Simulation summary

Within r2SCAN+rVV10, the mercury oxide HgO in I4$_1$md is found to have a ΔH$_f$ of -0.20 eV/atom. In experiments on HgO (yellow, orthorhombic, Pnma), the formation enthalpy is -90.83 kJ/mol, or -0.4707 eV/atom (298 K). Within r2SCAN meta-GGA, the lithium bismuth nitride Li$_3$BiN$_2$ in P-3m1 is found to have a ΔH$_f$ of -0.01 eV/atom. Within r2SCAN meta-GGA, intermetallic NiCd$_2$ in P4/mmm is found to have a ΔH$_f$ of -0.01 eV/atom. Within r2SCAN meta-GGA, the cerium osmium silicide CeOsSi in P4/nmm is found to have a ΔH$_f$ of -0.70 eV/atom. intermetallic LiCa$_7$ in Im-3m was studied in r2SCAN meta-GGA, where its ΔH$_f$ equals 0.05 eV/atom. the sodium nickel sulfide NaNiS$_2$ in R3m was studied in r2SCAN meta-GGA, where its ΔH$_f$ equals -0.72 eV/atom. Within r2SCAN+rVV10, SrGeBr$_4$ in P2/m is found to have a ΔH$_f$ of -1.44 eV/atom. Within r2SCAN+rVV10, RbSnAsSe$_3$ in Cm is found to have a ΔH$_f$ of -0.59 eV/atom.